YScInN3 (yttrium scandium indium nitride) (space group I4mm) | PBE | hole effective mass (harmonic mean over directions): 0.378 m_e | G_Hill: 101.3 GPa | Hill-averaged Young's modulus: 251.9 GPa | c11: 327.1 GPa | c12: 63.24 GPa
Zr2SnPtS8 (zirconium tin platinum sulfide) (space group C2/m) | LDA | hole effective mass (harmonic mean over directions): 0.477 m_e
Cd3TeSe2 (space group Cmc2_1) | PBE (remark: doubtful: the gap is so narrow that the bands may be inverted) | hole effective mass (harmonic mean over directions): 0.116 m_e
2H-SnS2 (space group P-3m1), isolated sheet, 4-layer slab | LDA (VWN) | hole effective mass (harmonic mean over directions): 1.834 m_e